Simulation summary

| Compound | Symmetry | Case | Theory | Remark | Result |
|---|---|---|---|---|---|
| Ca$_2$MoO$_4$ | I4/mmm | - | PET-MAD-S 1.6 (machine-learned potential) | - | lowest optical phonon frequency at Γ (imaginary shown as negative) -44.16 1/cm |
| SiGe | P$\bar{6}$m2 | under biaxial strain of -1.5% in the (10$\bar{1}$0) plane | PET-MAD-S 1.6 (machine-learned potential) | - | lowest optical phonon frequency at Γ (imaginary shown as negative) 64.32 1/cm |
| C$_{20}$H$_{10}$N$_2$ | P$\bar{1}$ | - | r²SCAN+D3(BJ) | - | lowest optical phonon frequency at Γ (imaginary shown as negative) 36.28 1/cm |
| GeTa$_4$C$_4$Sn | I$\bar{4}$ | - | PET-OMat-S (machine-learned potential) | - | lowest optical phonon frequency at Γ (imaginary shown as negative) 49.37 1/cm |
| BaSrCa4P2As2 | I4mm | - | PET-OMAD-S+D3(BJ) (machine-learned potential) | - | lowest optical phonon frequency at Γ (imaginary shown as negative) -30.63 1/cm |
| alpha-UCdO$_4$ | - | under biaxial strain of +4.5% in the (0001) plane | r²SCAN | - | lowest optical phonon frequency at Γ (imaginary shown as negative) 86.11 1/cm; ε$_∞$ (isotropic average) 6.193; static refractive index n(0) averaged over directions 2.489; refractive index difference n$_e$ − n$_o$ -0.285 |
| AgAu$_2$InSn$_2$ | P$\bar{4}$m2 | - | SevenNet-0 (machine-learned potential) | - | lowest optical phonon frequency at Γ (imaginary shown as negative) 19.93 1/cm |
| WMoRuIr5 | Pmm2 | - | PET-OMAD-S (machine-learned potential) | - | lowest optical phonon frequency at Γ (imaginary shown as negative) 109.2 1/cm |
| Ti$_3$Mo$_5$ | P4/mmm | - | EAM (force field) | - | lowest optical phonon frequency at Γ (imaginary shown as negative) 87.51 1/cm |
| RbKTiCl$_6$ | I$\bar{4}$ | - | PET-OMAD-S+D3(BJ) (machine-learned potential) | - | lowest optical phonon frequency at Γ (imaginary shown as negative) 34.62 1/cm |
| Ba2Ag2HfSe4S | Cm | - | PET-OMAD-S (machine-learned potential) | - | lowest optical phonon frequency at Γ (imaginary shown as negative) 20.47 1/cm |
| LiFeF$_6$ | R$\bar{3}$ | - | PET-OMat-S (machine-learned potential) | - | lowest optical phonon frequency at Γ (imaginary shown as negative) 36.38 1/cm |
| SnGe4Se2Te3 | R3m | - | PET-MAD-S 1.6 (machine-learned potential) | doubtful: it relaxed to a cell whose proportions differ from the given one's by over 8% | lowest optical phonon frequency at Γ (imaginary shown as negative) 32.68 1/cm |
| HfZrV6Ge4 | Amm2 | - | PET-OMat-S (machine-learned potential) | - | lowest optical phonon frequency at Γ (imaginary shown as negative) 93.04 1/cm |
| Sr3TiSnO7 | I4mm | - | MACE-MPA-0+D3(BJ) (machine-learned potential) | - | lowest optical phonon frequency at Γ (imaginary shown as negative) -90.54 1/cm |
| Zr$_2$AgGa$_3$ | R$\bar{3}$m | - | PET-OMat-S (machine-learned potential) | - | lowest optical phonon frequency at Γ (imaginary shown as negative) 56.88 1/cm |
| Ba$_2$Mg$_6$SnSi$_2$ | Cm | - | SevenNet-l3i5 (machine-learned potential) | - | lowest optical phonon frequency at Γ (imaginary shown as negative) 43.70 1/cm |
| Ca$_4$Nb$_2$O$_9$ | P6$_3$/m | - | SevenNet-l3i5 (machine-learned potential) | - | lowest optical phonon frequency at Γ (imaginary shown as negative) -71.25 1/cm |
| MnFePt$_4$Ga$_2$ | P4/mmm | - | MACE-MPA-0 (machine-learned potential) | - | lowest optical phonon frequency at Γ (imaginary shown as negative) 55.88 1/cm |
| MgTaIr$_2$ | P4/mmm | - | GGA-PBEsol | - | lowest optical phonon frequency at Γ (imaginary shown as negative) 117.2 1/cm; R(589 nm) 50.92 %; index of refraction at 193 nm 1.404 |
| CaPdGa | P21/c | - | MACE-MPA-0 (machine-learned potential) | - | lowest optical phonon frequency at Γ (imaginary shown as negative) 46.24 1/cm |
| AlGaS2 | Cm | - | PET-OMAD-S+D3(BJ) (machine-learned potential) | - | lowest optical phonon frequency at Γ (imaginary shown as negative) 65.93 1/cm |
| Li$_3$TaSe$_4$ | I$\bar{4}$2m | - | GGA-PBEsol | - | lowest optical phonon frequency at Γ (imaginary shown as negative) 43.41 1/cm |
| In3VO4 | Imm2 | - | GGA-PBEsol | - | lowest optical phonon frequency at Γ (imaginary shown as negative) 16.10 1/cm |
| Zn5Se4Te | R3m | - | Stillinger-Weber (force field) | - | lowest optical phonon frequency at Γ (imaginary shown as negative) 39.84 1/cm |
| MnIrCoGe | F$\bar{4}$3m | - | PET-OMat-S (machine-learned potential) | - | lowest optical phonon frequency at Γ (imaginary shown as negative) 165.7 1/cm |
| C2As2O6S2 | C2/c | at 6 GPa | SevenNet-0+D3(BJ) (machine-learned potential) | - | lowest optical phonon frequency at Γ (imaginary shown as negative) 45.59 1/cm |
| Cu2ZnTiTe4 | #39 | - | MACE-MPA-0 (machine-learned potential) | - | lowest optical phonon frequency at Γ (imaginary shown as negative) 33.71 1/cm |
| RbCrSe$_2$ | R$\bar{3}$m | - | PET-OMat-S (machine-learned potential) | - | lowest optical phonon frequency at Γ (imaginary shown as negative) 69.26 1/cm |
| HfRu$_5$Si$_4$ | P4/mmm | - | MACE-MPA-0 (machine-learned potential) | - | lowest optical phonon frequency at Γ (imaginary shown as negative) 51.31 1/cm |
| C8H5BrN2O6 | P-1 | - | rVV10 | - | lowest optical phonon frequency at Γ (imaginary shown as negative) 31.94 1/cm |
| Pb2ZnF6 | I4/mmm | - | SevenNet-l3i5 (machine-learned potential) | - | lowest optical phonon frequency at Γ (imaginary shown as negative) -60.61 1/cm |